Simulation summary

The recoil ejection of Al from the surface of bare NiAl(110) (kick along the outward normal to the Al atom, which has 6 Al-Ni and 4 Al-Al bonds to the surface and is outermost, 0.92 nm² cell at 0 K, one trajectory after a recoil of 6.623 eV) was studied in r2SCAN molecular dynamics, where its restoring force on Al at 7.91 fs equals 1.41 eV/Å, its restoring force on Al at 16.28 fs equals 2.05 eV/Å, its restoring force on Al at 23.92 fs equals 2.13 eV/Å, its restoring force on Al at 34.25 fs equals 1.69 eV/Å, its restoring force on Al at 46.12 fs equals 1.29 eV/Å and its restoring force on Al at 57.36 fs equals 1.12 eV/Å.
Within r2SCAN molecular dynamics, the recoil ejection of Al from the surface of bare α-Al2O3(0001) (kick along the outward normal to the Al atom, which has 3 Al-O bonds to the surface and is outermost, 1.37 nm² cell at 0 K, one trajectory after a recoil of 16.96 eV) is found to have a restoring force on Al at 4.94 fs of 5.13 eV/Å, a restoring force on Al at 10.31 fs of 9.07 eV/Å, a restoring force on Al at 15.52 fs of 7.15 eV/Å, a restoring force on Al at 23.02 fs of 3.00 eV/Å, a restoring force on Al at 31.72 fs of 2.83 eV/Å and a restoring force on Al at 40.14 fs of 2.25 eV/Å.